Calculated properties

1. NiAs-type SnCu (P63/mmc), at 4 GPa: vdW-DF-cx (remark: without LO-TO splitting) highest phonon wavenumber at q = 0 (without LO–TO splitting) 264 cm-1
2. HfNbGe2 (P4/mmm): PW91 theoretical E_gap 0.00 eV